1. V2Pt3SSe9 [P3m1], +1.5% shear strain between [0001] and [1-100]: PBE+D3(BJ) magnetic moment 0.17 μB/atom
2. KZnMnF6 [Imma]: r2SCAN meta-GGA magnetic moment 0.00 μB/atom
3. MnO4V [Cmcm], under uniaxial strain of +3% in the [100] direction, other dimensions fixed: DFT-LDA magnetic moment 0.34 μB/atom
4. AuCo9In2 [Cmmm], at 6 GPa: DFT-LDA magnetic moment 1.07 μB/atom
5. Ca2FeNbO6 [P21/m]: r2SCAN meta-GGA magnetic moment 0.00 μB/atom
6. Fe4Ni [Fmmm], (001) in-plane biaxial strain of -2%: DFT (PBEsol) magnetic moment 1.86 μB/atom [experimental value: unstrained Fe0.8Ni0.2 (alloy): saturation moment per atom = 2.22 μB]
7. CrMoO6Sr2 [Fm-3m]: LDA+U (remark: doubtful) magnetic moment 0.20 μB/atom
8. HfNbV2O8 [C2/m], spins alternating (110) planes: MS2 magnetic moment 0.05 μB/atom
9. Co2FeMnNi2Pt2 [P4/mmm], (001) in-plane biaxial strain of +2.4%: DFT (PBE) magnetic moment 1.40 μB/atom
10. Au3Mn2Ni3 [P-4m2]: LDA (VWN) magnetic moment 1.14 μB/atom
11. Mo2NbReS8 [P-6m2], (0001) in-plane biaxial strain of -1.5%: PBE+D3(BJ) magnetic moment 0.04 μB/atom
12. CaMn2SbBi [P3m1], -1.6% uniaxial strain along [11-20]: DFT-LDA magnetic moment 0.00 μB/atom
13. As2CaCoNi [I-4m2], (110) in-plane biaxial strain of +1%: DFT-LDA magnetic moment 0.11 μB/atom
14. CuNiBr4, sheet: DFT (PBEsol) (remark: doubtful) magnetic moment 0.47 μB/atom
15. GdLaPd4 [F-43m], (001) in-plane biaxial strain of +2%: DFT-LDA magnetic moment 1.16 μB/atom
16. K2Ag3FeO4 [Ibam]: r2SCAN meta-GGA magnetic moment 0.00 μB/atom
17. Co3Ge2SiTi3 [P-62m]: DFT (PBE) magnetic moment 0.08 μB/atom
18. Mn2Nb2O9Pb [Cmc21]: PBE+U magnetic moment 0.57 μB/atom
19. Cu2Mn2AsSb [P4mm]: PW91 (remark: not the ground state) magnetic moment 1.25 μB/atom
20. AlCoCu [Pm], 7.5 GPa: DFT (PBE) magnetic moment 0.16 μB/atom
21. FeNi2Rh [Fm-3m], in the unit cell of FeCoNi2: DFT (PBE) (remark: doubtful: the run may have ended in a false, metastable or unconverged electronic or spin state) magnetic moment 0.00 μB/atom
22. As2Cs2FeO7 [Cc]: PBE+U magnetic moment 0.00 μB/atom
23. vanadium(IV) sulfide, two-dimensional structure, in the unit cell of TaS2: DFT (PBE) magnetic moment 0.33 μB/atom
24. CrHf3Mo2N6 [P3m1]: r2SCAN meta-GGA (remark: not the ground state) magnetic moment 0.20 μB/atom
25. CoMgO2 [Pmmm]: MS2 magnetic moment 0.00 μB/atom
26. CrSeTe [P3m1], sheared by +0.75% between the [0001] and [11-20] axes: rev-vdW-DF2 magnetic moment 0.78 μB/atom
27. Co10NiPd5 [Pm], [001] axis strained uniaxially by -1%: DFT (PBEsol) magnetic moment 1.27 μB/atom
28. AuCrS2 [P-3m1]: r2SCAN+rVV10 magnetic moment 0.75 μB/atom
29. LiMnTiF6 [P321]: r2SCAN meta-GGA magnetic moment 0.45 μB/atom
30. Co2IrNi [P-6m2], in the unit cell of FeCo2Ni: DFT (PBE) magnetic moment 1.05 μB/atom
31. NiPt2 [Fm-3m]: DFT-LDA (remark: doubtful) magnetic moment 0.42 μB/atom
32. manganese metastannate [R3c], -4.5% biaxial strain in (0001), no Poisson relaxation: DFT (PBEsol) magnetic moment 0.00 μB/atom